DFT results

spinel GeCu$_{2}$O$_{4}$, Nb substitutional on Cu (Nb$_{Cu}$), 1-in-8 replacement by r2SCAN+rVV10 (remark: doubtful) -> net spin moment of the cell 0.396 μB, largest spin moment on one atom 0.666 μB
AlCuPtPd (Fmmm, #69) by PET-OMAD-S (machine-learned potential) -> transverse speed of sound in a polycrystal 2.399 km/s, elastic Debye temperature 336.5 K
ZnRu$_{3}$Mn$_{3}$P$_{4}$ (P-6m2, #187), B substitutional on P (B$_{P}$) (9-fold site), 1-in-12 replacement by PBEsol -> substitution energy 0.86 eV
Cr$_{2}$MoNbC$_{2}$ (P4mm, #99) by PBEsol (remark: without LO-TO splitting) -> highest zone-center phonon frequency 697 cm-1
In$_{2}$Mg$_{2}$Ca$_{3}$ (Immm, #71), (001)-oriented surface, slab thickness = 10.5 Å by mBEEF -> work function 2.60 eV
Cd$_{4}$O$_{2}$TeSe (I-4, #82) by LDA (remark: doubtful: it includes the strain energy of another functional's geometry) -> formation energy -0.73 eV/atom
Al$_{2}$Ni (I4/mmm, #139), In substitutional on Al (In$_{Al}$) (10-fold site), 1-in-20 replacement by HSE06 -> substitution energy 0.67 eV
Au2Cu3InSn6 (Cm), neutral Au-on-Cu antisite (next to 1 Cu, 1 In and 6 Sn), 36-atom cell, from the pure elements by r²SCAN -> formation energy -0.32 eV
GaHg$_{2}$AgTe$_{4}$ (I-42m, #121), Cd substitutional on Hg (Cd$_{Hg}$), 1-in-8 replacement by BEEF-vdW -> calculated gap between filled and empty levels 0.044 eV
Co4CuAl5 (P4/mmm) by r²SCAN -> density of states within about 0.2 eV of the Fermi level 0.366 states/eV per atom
Cu$_{3}$SrGe$_{2}$ (C2/m, #12), (110)-oriented surface, slab thickness = 11.6 Å by WC -> work function 3.09 eV
YB$_{6}$ (yttrium hexaboride) (Pm-3m, #221), Re substitutional on Y (Re$_{Y}$), 1-in-8 replacement by r2SCAN+SOC -> substitution energy 6.50 eV
InRh$_{2}$Mg (P4/mmm, #123) by PBEsol -> density of states within about 0.4 eV of the Fermi level 0.366 states/eV per atom
Hg$_{5}$Cd$_{2}$Te$_{7}$ (I-4m2, #119), neutral Hg-site vacancy (V$_{Hg}$) (site 3 of 3), 28-atom supercell, referenced to the pure elements by LDA (remark: doubtful: it includes the strain energy of another functional's geometry) -> formation energy 2.13 eV
LaTiO$_{3}$ (lanthanum titanium trioxide) (P-1, #2), neutral La self-interstitial (La$_{i}$), 30-atom supercell, referenced to the pure elements by r²SCAN -> formation energy 1.02 eV
InBa$_{2}$O$_{3}$Br (P4/nmm, #129), neutral O-site vacancy (V$_{O}$) (next to 2 In), 28-atom supercell, referenced to the pure elements by r²SCAN -> formation energy 4.34 eV
K2IrCl2Br4 (C2/m) by SevenNet-0 (machine-learned potential) -> formation energy -1.17 eV/atom
GaS (gallium monosulfide) (C2/m, #12), 2D sheet, N = 3 layers by r2SCAN+D3(BJ) -> electron affinity 3.54 eV
AgCs$_{2}$F$_{5}$ (P4/mmm, #123) by SevenNet-l3i5 (machine-learned potential) (remark: doubtful: it relaxed to a cell whose proportions differ from the given one's by over 8%) -> formation energy -2.03 eV/atom
TiTe$_{5}$ (Cmcm, #63), 2D sheet, number of layers: 1 by MGGAC -> work function 4.56 eV
In3Al2P5 (C2/m), (100) surface, 16.2 Å film by PBEsol -> work function 4.77 eV
Pd$_{5}$Ir$_{4}$ (I4/mmm, #139) by r²SCAN -> density 16.56 g/cm³, mean distance to the nearest neighbour 2.710 Å, lattice constant a 8.207 Å, lattice constant c 3.874 Å, mean distance from Pd to its 12 nearest neighbours 2.741 Å
SnW$_{3}$V$_{5}$ (Imm2, #44) by PBEsol -> formation energy 0.04 eV/atom
Ga$_{4}$Ti$_{2}$La (I4/mmm, #139) by HSE06 (remark: doubtful: it includes the strain energy of another functional's geometry) -> formation energy -0.54 eV/atom